Simulation summary

crystal; symmetry; theory; theoretical VBM–CBM gap [eV]
rhombohedral CaSc2ZrO6; R-3; HISS; 6.78